an optimally tuned hybrid (PBE-based) gives tetragonal MgK2SiTe4 (I-42m, #121) a tuned share of exact exchange at short range of 37.7 % and a spread of the Wannier function that it's tuned on of 2.91 Å². r2SCAN predicts that Sr4La4Al5TaSi2O24 (P-42m) has a shear modulus of 133 GPa and a Young's modulus of 327 GPa. the Boltzmann equation for a metal (r2SCAN, scaled by Ziman's formula, with PBEsol's spin-orbit correction) predicts that rhombohedral La2SbTe (R-3m, #166) (spin-orbit: if heavy) has a phonon-limited resistivity at 77 K by Ziman's formula in r2SCAN, with any correction for spin-orbit coupling of 4.38 μΩ cm. r2SCAN gives monoclinic BeZn3Si2O8 (C2, #5) a volume of 10.4 Å³ per atom.